## Al6PAs5 [Cm, #8]
PBEsol results
speed of sound (longitudinal, polycrystalline): 6.068 km s⁻¹
transverse sound velocity vt of the polycrystalline aggregate: 3.398 km s⁻¹
θD^el: 398.7 K

## LaYCu2Si2, (11-20) film, about 8 Å thick (on the ordered crystal's own axes), with Ag for the outermost Cu
optB88-vdW results
D(E) averaged from about 0.2 eV below to about 0.2 eV above EF: 0.402 states/eV per atom

## (100) β′-TiCu4 surface, 5.8 Å thick layer
HSE06 results
remark: doubtful: it includes the strain energy of another functional's geometry
surface energy γ: 2.17 J/m2

## ordered MnP0.25Sb0.5As0.25 [Pm, #6]
HSE06 results
D(E) averaged from about 0.4 eV below to about 0.4 eV above EF: 0.425 states/eV per atom
electron spin polarization in an energy window around EF: -17.59 %
maximum site-projected spin moment: 3.511 Bohr magnetons

## Hf4InTe8 [R-3m, #166], neutral missing Hf atom (v_{Hf}) (site 2 of 2), 26-atom host supercell
optB88-vdW results
D(E) averaged from about 0.4 eV below to about 0.4 eV above EF: 0.396 states/eV per atom

## Y2Ni3TiGe4 [P-4m2, #115], Pd atom occupying a Ni lattice site (Pd_{Ni}) (8-fold site), 1 of 12 replaced
HSE12s results
D(E) averaged from about 0.4 eV below to about 0.4 eV above EF: 0.335 states/eV per atom

## ordered Ag3Ta0.5Nb0.5Te4 [P-4m2, #115], Pb atom occupying an Ag lattice site (Pb_{Ag}) (site 1 of 3), 1 of 12 replaced
PBEsol results
remark: doubtful: two programs disagree under PBEsol
total spin moment per cell: 0.452 Bohr magnetons

## MgSc3N [Pm-3m], neutral N vacancy, 35-atom cell, from the pure elements
LDA results
remark: doubtful: it includes the strain energy of another functional's geometry
defect formation enthalpy ΔHf: 4.89 eV

## corundum-type vanadium sesquioxide, Mn atom occupying a vanadium lattice site (Mn_{V}), 25% Mn doping
MS2 results
remark: doubtful: the run may have ended in a false, metastable or unconverged electronic or spin state
D(E) averaged from about 0.4 eV below to about 0.4 eV above EF: 0.623 states/eV per atom
electron spin polarization in an energy window around EF: 15.76 %
total spin moment per cell: 6.342 Bohr magnetons
maximum site-projected spin moment: 1.717 Bohr magnetons

## ScNiAl [P-62m], (10-10) surface, 11.8 Å film
r2SCAN results
mean distance to the closest neighbouring atom: 2.529 Å
film thickness (nucleus to nucleus): 10.37 Å
shortest interatomic distance: 2.417 Å

## ordered GeSe0.25Te0.125S0.625 [Cm, #8]
HLE16 results
harmonic mean of the directional hole effective masses: 0.243 mₑ
median energy of optical excitations: 2.388 eV

## (11-20) ordered Mg0.2Cd0.8Te surface [R3m, #160], 6.9 Å thick layer
PBEsol+D3 results
ionization potential (IP): 5.30 eV